Calculated properties

compound  case  functional  remark  result
aqueous dissociation ([Hg(C3H4N2)(H2O)5]^2+ = [Hg(C3H4N2)(OH)(H2O)]^+ + 3 H2O + H^+)  ligand, in any protonation state: imidazole  r2SCAN-D4/SMD//B3LYP-D4 with no outer waters and a literature proton hydration energy  the same calculation in ωB97M-V/SMD missed its lab check; the method's mean absolute error on like measurements is 4.0 log units  pKa (25 °C) -4.8
H⁺ release from [TiO(C3H4O4)(H2O)4]²⁺ yielding [TiO(C3H3O4)(H2O)3]⁺ + H2O in water  ligand, in any protonation state: malonate  LC-ωPBE-D3(BJ)/SMD//B3LYP-D4 with no outer waters and a literature proton hydration energy  the same calculation in ωB97M-V/SMD missed its lab check; the method's mean absolute error on like measurements is 4.1 log units  pKa (25 °C) -6.9
[Cd(C2H8N2)(H2O)4]2+ = [Cd(C2H8N2)(OH)(H2O)3]+ + H+ (aqueous)  ligand, in any protonation state: ethylenediamine  ωB97M-V/SMD//B3LYP-D4 with 12 explicit outer waters  this method missed its lab check; the method's mean absolute error on like measurements is 1.6 log units  pKa (25 °C) 8.8; standard molar Gibbs energy of reaction at 25 °C 50.5 kJ/mol
protolytic equilibrium [Ni(CH2N5)2(H2O)4] ⇌ [Ni(CH2N5)2(OH)(H2O)3]⁻ + H⁺ in aqueous medium  ligand, in any protonation state: 5-aminotetrazolate  LC-ωPBE-D3(BJ)/SMD//B3LYP-D4 with no outer waters and a literature proton hydration energy  the same calculation in ωB97M-V/SMD missed its lab check; the method's mean absolute error on like measurements is 4.1 log units; a species may have a lower form  pKa (25 °C) 15.8